DFT results

1. Sr2Pd4BiSb (C2/c): r²SCAN volume per atom 24 Å3/atom
2. Co1 Cu1 P2 Sr2 (P-6m2): GGA-PBEsol volume per atom 20 Å3/atom